First-principles data

La2PdCu3Zn4 in P-4m2 / r2SCAN / formation enthalpy -0.3 eV per atom
Y6PtSe5 in C2/m / r2SCAN / real permittivity ε′ at 633 nm -1.0 / imaginary permittivity ε″ at 633 nm 8.0
ferrous fluoroborate (Fe(BF4)2) in C2/m / r2SCAN+U+rVV10 / maximum sphere-projected spin moment 3.49 μB
beta-pyrochlore RbOs2O6, 189Os Mössbauer resonance / r2SCAN / Os Mössbauer isomer shift with respect to the ¹⁸⁹Ir source -0.41 mm/s